{"compound": "aqueous cleavage of the Si-N bond of Si(SiH3)(NH2)2-NHSiH3 (a cluster model of silicon-rich nitride) by HF", "system": "3 further explicit waters, etchant at 1 mol/L, associative path", "method": "ωB97M-V/C-PCM//B3LYP-D4", "remark": "this method missed its lab check; probably overstates the barrier, as another protonated group would leave first; ωB97M-V's Si-N barriers are far below those from measured etch rates", "free energy of activation ΔG_act (25 °C, max. rise from reactants or any prior minimum) [kJ/mol]": 70.2, "base-10 logarithm of the per-bond Eyring rate in s⁻¹ at 25 °C and an etchant concentration of 1 mol L⁻¹": 0.5}
{"compound": "the gas-phase dissociative ionization e⁻ + AlHMe2 → AlHMe⁺ + CH3 + 2 e⁻", "method": "B2GP-PLYP-D3(BJ)//ωB97X-D3(BJ)", "remark": "not checked against measurements", "reaction threshold energy from thermochemistry at 0 K [eV]": 10.00}